First-principles data

r²SCAN predicts that Y32Si45 (space group Cmm2) (spin-paired calculation) has a formation energy of -0.77 eV per atom.
r²SCAN gives PdHf15Si16 (space group Cm) a calculated energy gap of 0.00 eV.
r²SCAN gives HfMoGe (space group Pnma) a formation energy of -0.59 eV per atom.
HSE06 with spin-orbit coupling where it matters, averaged at 300 K, over all directions gives Ag4Hg3Sn2Se9 (space group Cm) (carriers: holes) an avg. mh* at the HSE06 level of 0.48 mₑ.
r²SCAN predicts that RhMo3 (space group Pm-3n) (spin-paired calculation) has a ρ of 10.67 g/cm^3, an E_coh of 5.57 eV per atom and a DOS(EF) of 1.31 per eV per atom.
r²SCAN gives Co2LaGeN (112) (space group Cmcm) an energy of hydrogen adsorption with the regularized-restored SCAN (r²SCAN) functional of -0.95 eV, an energy of oxygen adsorption with the regularized-restored SCAN (r²SCAN) functional of -0.98 eV and a difference in adsorption energies (H minus O) at the r²SCAN level of 0.03 eV.
r2SCAN+rVV10 predicts that SnK16Si7Se8S16 (space group Cm) has an atomic volume of 28.3 Å^3/atom.
r²SCAN gives CuAu-ordered GaAs0.5P0.5 (space group P-4m2) a shear modulus of 53 GPa and a Young's modulus E of 130 GPa.